Computed values

r2SCAN ΔSCF on r2SCAN+rVV10 geometries gives an S atom (bonded to 2 H, and to Hf of the surface; donating an H bond to O) of intact adsorbed H2S on clean monoclinic HfO2(001) surface (θ = 0.95 nm⁻²) (remark: not checked against measurements; the surface is metastable, as it has a lower form; at best metastable, as a reacted form is lower) a core-level S 2p3/2 binding-energy shift (relative to S bonded to 2 H in gaseous H2S) of -0.71 eV, an initial-state part of the S 2p3/2 shift (relative to S bonded to 2 H in gaseous H2S) of 1.37 eV and a final-state (screening) part of the S 2p3/2 shift (relative to S bonded to 2 H in gaseous H2S) of -2.08 eV.